First-principles data

transition-state theory on r2SCAN+rVV10 run on clean TiN(100) surface, reaction MoO2Cl2 → MoO2Cl2* (between the inhibitors) at a full inhibitor layer of butanoic acid (bound by nPrCOOH → C4H7O2* + ½ H2; 5.6 per nm²), less one molecule per cell,, lateral cell area 1.78 nm², under 10 Pa of gas (remark: not checked against measurements; from a constrained structure, not a true saddle; the adsorbed precursor is ionized, so this holds only at about one per cell; the top may be a constrained point on the way into the layer; with estimated vibrations) finished: Arrhenius activation energy of the reaction from the adsorbed state (400 °C) = 0.14 eV, log10 of the prefactor of the reaction from the adsorbed state in s⁻¹ (400 °C) = 12.2, log10 of the rate constant of the reaction from the adsorbed state in s⁻¹ (400 °C) = 11.1, log10 of the forward rate per site in s⁻¹, ignoring the reverse reaction (400 °C) = 3.5
transition-state theory on optB88-vdW//r2SCAN+rVV10 run on amorphous WO3 with 4.1 OH per nm² (a model of tungsten's native oxide), carrying the product of O-H* + Ru(dmbd)(CO)3 → O-Ru(CO)3(dmbd·H)*, H2 adsorbed, surface cell area 1.46 nm² (remark: not checked against measurements; one patch of a glass that a learned potential made) finished: Arrhenius activation energy of molecular desorption (250 °C) = 0.06 eV, log10 of the rate constant of molecular desorption in s⁻¹ (150 °C) = 12.4, log10 of the rate constant of molecular desorption in s⁻¹ (250 °C) = 12.5, log10 of the rate constant of molecular desorption in s⁻¹ (350 °C) = 12.6, log10 of the rate constant of molecular desorption in s⁻¹ (450 °C) = 12.7